Br$_{6}$RbV (space group No. 216), uniaxial strain ε = +4.5% along [001] by DFT-HSE06 => cell volume per atom 37.7 Å³ per atom
Li2TaBiSe6 (space group R-3) by DFT-HSE06 => computed bandgap 0.00 eV
Ta4Pt5Pd (space group P4/mmm), +1.5% uniaxial strain along [100] by HISS+SOC => N(E) within ~0.2 eV of E$_{F}$ 0.476 states/eV per atom
C$_{2}$H$_{18}$CdN$_{2}$O$_{12}$S$_{2}$ (space group No. 2), +1.6% isotropic strain within the (001) plane by r2SCAN+D3(BJ) => E$_{strained}$ − E$_{unstrained}$ 0.925 meV/atom, mean in-plane stress (negative in compression) 0.964 GPa
LaMnO$_{6}$Sb (space group No. 149), +2% isotropic strain within the (0001) plane by PBEsol+U => largest on-site spin moment 3.081 μ_B
Ir$_{2}$NiSe$_{4}$ (space group No. 12), -2.4% [001] uniaxial strain, lateral dimensions fixed by EV93 => N(E) within ~0.2 eV of E$_{F}$ 0.696 states/eV per atom
O$_{4}$VW (space group No. 109) by DFT-PBEsol => N(E) within ~0.4 eV of E$_{F}$ 0.400 states/eV per atom
AgCu$_{4}$NiSn$_{2}$ (space group No. 25) by PET-OMat-S (machine-learned potential) => formation enthalpy 0.00 eV atom⁻¹